Computed values

orthorhombic RbTiO(PO4) (No. 33), rubidium vacancy (VRb), crystallographic site 4a located at 0.11, 0.19, 0 by HSE06 hybrid DFT => (1−/1+) charge transition level above the VBM 1.26 eV, (1−/1+) charge transition level below the CBM 3.53 eV